First-principles data

- Li2VCrO4 in C2/m: DFT-PBE atomic volume 8.8 Å^3/atom
- H-phase Ti2AlC, under 12 GPa: PET-OMat-S (machine-learned potential) lowest zone-centre optic mode frequency (negative when imaginary) 103.2 1/cm
- orthorhombic hafnium germanate (HfGeO4) in Cmmm: rSCAN theoretical minimum direct band gap 2.234 eV
- hexagonal V3Sb2Se3 in P-62m: DFT-PBE (remark: doubtful: it includes the strain energy of another functional's geometry) E_f -0.15 eV atom⁻¹